Calculated properties

greenockite (CdS), ε_[0001] = -1.2%, uniaxial / PBEsol / ⟨ε⊥⟩: 0.395 %
YHfCoNi (Pmc2_1) / PBE / density of states within about 0.2 eV of the Fermi energy: 0.777 states/eV per atom